Calculated properties

- eulytine (bismuth orthosilicate), iridium at the silicon position, 1/6 substitution: revM11 computed gap between filled and empty levels 7.936 eV, net spin moment of the cell 3 μB, largest spin moment on one atom 1.983 μB
- zirconium tantalum sulfide Zr2TaS6, neutral vacancy on the sulfur sublattice (next to 2 Ta and 1 Zr) in a sheet, cell size N_atoms = 27: DFT-HSE06 (remark: doubtful) density of states within about 0.4 eV of the Fermi level 0.259 states/eV per atom